Simulation summary

crystal  system  functional  remark  result
freestanding (100)-oriented antipolar Pbca ZrO2 thin film with a thickness of 6 cation layers  H2O adsorbed on both surfaces at 3 per 27 Å² each, indexed to lattice parameters 10.1, 5.3 and 5.1 Å  HSE06 on r2SCAN+rVV10 geometries  the same calculation in r2SCAN+rVV10 missed its lab check  surface energy γ (mean of both faces, relative to the crystal and free H2O at 0 K) -0.32 J/m2; adsorption energy per H2O relative to the bare film (negative if favorable) -1.152 eV
Pca2_1 HfO2 (011) slab in vacuum (4 cation layers)  polarized along c, with F⁻ adsorbates on the positive surface and fluorine substituted for oxygen on the negative, each at a coverage of 1 per 37 Å²  r2SCAN on r2SCAN+rVV10 geometries  not checked against measurements  surface energy γ (mean of both faces, relative to the crystal and free HF and H2O at 0 K) 0.92 J/m2; relative energy ΔE with the bulk m-phase (P21/c) and isolated HF and H2O at 0 K as reference states 596.9 meV per cation; total energy of the corresponding bulk phase relative to the bulk m-phase (P21/c) 61.7 meV per cation; formation energy per surface charge pair from the bare film and HF, with H2O as byproduct (negative values are favorable) -4.387 eV; E_vac at the face with positive polarisation charge referenced to E_vac at the face with negative polarisation charge 1.90 eV
Pca2_1 Hf0.5Zr0.5O2 (010) slab in vacuum (6 cation layers)  spontaneous polarization along c, Hf and Zr on alternating atomic planes, substitutional NH on O sites at 2 per 27 Å² of each surface  PBEsol on r2SCAN+rVV10 geometries  not checked against measurements  surface energy γ (mean of both faces, relative to the crystal and free NH3 and H2O at 0 K) 2.75 J/m2; relative energy ΔE with the bulk m-phase (P21/c) and isolated NH3 and H2O at 0 K as reference states 814.8 meV per cation; total energy of the corresponding bulk phase relative to the bulk m-phase (P21/c) 55.2 meV per cation; reaction energy relative to the bare film per O replaced by NH, with NH3 consumed and H2O released (negative if favorable) 0.783 eV